Computed values

According to LAK on r2SCAN geometries, an O atom (bonded to 3 In and 1 Zn; to 2 In and 2 Zn without the defect; 3.05 Å from the defect) at an O vacancy holding one H (charge -1; as H on metal; the missing O was bonded to 4 Zn; nearest metals Zn at 1.6 Å, Zn at 1.6 Å, Zn at 1.8 Å, Zn at 2.1 Å and Zn at 3.3 Å) in amorphous indium zinc oxide with an atomic In:Zn ratio of 1:2 (remark: such values missed their lab check; a learned potential made the glass; it may ionize in a larger cell; metals trap two of the electrons, and in HSE06 such forms are almost never as stable as charge +1; the sign means little, as η is near 1) has an oxygen-17 quadrupolar coupling C_Q of -1.05 MHz.

According to LAK on r2SCAN geometries, an O atom (bonded to 3 Ga; 2.94 Å from the defect) at an O vacancy (charge 0; the missing O was bonded to 3 Ga; nearest metals Ga at 1.4 Å, Ga at 1.6 Å, Ga at 2.8 Å, Ga at 3.2 Å and Ga at 3.4 Å) in amorphous In-Ga oxide (In:Ga = 1:5) (remark: such values missed their lab check; a learned potential made the glass) has an oxygen-17 quadrupolar coupling C_Q of 5.60 MHz.

At the r2SCAN meta-GGA level, an O atom (bonded to 3 Ga; 3.69 Å from the defect) at interstitial H (charge -1; as a hydroxyl; nearest metals Ga at 2.4 Å, Ga at 2.6 Å, Ga at 2.6 Å, Ga at 2.7 Å and Ga at 2.8 Å) in a-Ga2O3 (remark: such values missed their lab check; a learned potential made the glass; metals trap two of the electrons; includes a lasting rearrangement of the glass) shows an oxygen-17 quadrupolar coupling C_Q of 5.45 MHz and a η (EFG) of 0.15.

At the LAK on r2SCAN geometries level, an O atom (bonded to 1 In and 2 Ga; 2.75 Å from the defect) at interstitial H (charge -1; as a hydroxyl; nearest metals Ga at 2.5 Å, Ga at 2.6 Å, In at 2.9 Å, In at 3.1 Å and Ga at 3.3 Å) in amorphous indium gallium oxide with an atomic In:Ga ratio of 1:2 (remark: such values missed their lab check; a learned potential made the glass; it may ionize in a larger cell; metals trap two of the electrons, and in HSE06 such forms are almost never as stable as charge +1) shows an oxygen-17 quadrupolar coupling C_Q of 5.25 MHz.

According to HSE06 on r2SCAN geometries, an O atom (bonded to 1 Ga and 2 Zn; 3.54 Å from the defect) at interstitial H (charge -1; as a hydroxyl; nearest metals Zn at 2.5 Å, Ga at 2.5 Å, Zn at 2.6 Å, Ga at 2.7 Å and Zn at 2.8 Å) in amorphous gallium zinc oxide with an atomic Ga:Zn ratio of 1:2 (remark: such values missed their lab check; a learned potential made the glass; it may ionize in a larger cell; metals trap two of the electrons, and in HSE06 such forms are almost never as stable as charge +1; the sign means little, as η is near 1) has an oxygen-17 quadrupolar coupling C_Q of 4.49 MHz.

At the r2SCAN meta-GGA level, an O atom (bonded to 1 In and 2 Ga; 2.88 Å from the defect) at an O vacancy (charge +2; the missing O was bonded to 2 In and 1 Ga; nearest metals Ga at 2.0 Å, In at 2.3 Å, In at 2.5 Å, Ga at 2.7 Å and In at 3.0 Å) in amorphous indium gallium oxide with an atomic In:Ga ratio of 2:1 (remark: such values missed their lab check; a learned potential made the glass) shows an oxygen-17 quadrupolar coupling C_Q of 4.67 MHz and a η (EFG) of 0.85.

According to LAK on r2SCAN geometries, an O atom (bonded to 3 In and 1 Zn; 3.20 Å from the defect) at an O vacancy with one H 3.0 Å away (charge -1; as H on metal; the missing O was bonded to 1 In, 1 Ga and 1 Zn; the metals nearest to the vacant site are Zn at 1.6 Å, In at 2.0 Å, Ga at 2.5 Å, Zn at 3.1 Å and Zn at 3.5 Å) in amorphous InGaZnO4 quenched at 270 K/ps (remark: such values missed their lab check; a learned potential made the glass; it may ionize in a larger cell; metals trap two of the electrons, and in HSE06 such forms are almost never as stable as charge +1; includes a lasting rearrangement of the glass) has an oxygen-17 quadrupolar coupling C_Q of -1.33 MHz.

According to LAK on r2SCAN geometries, an O atom (bonded to 1 In and 3 Zn; to 1 In and 2 Zn without the defect; 3.41 Å from the defect) at an O vacancy (charge 0; the missing O was bonded to 1 In, 2 Ga and 1 Zn; nearest metals In at 1.6 Å, Ga at 2.0 Å, Zn at 2.1 Å, Ga at 2.2 Å and Zn at 3.6 Å) in amorphous In-Ga-Zn oxide (In:Ga:Zn = 1:3:2) (remark: such values missed their lab check; a learned potential made the glass) has an oxygen-17 quadrupolar coupling C_Q of -2.39 MHz.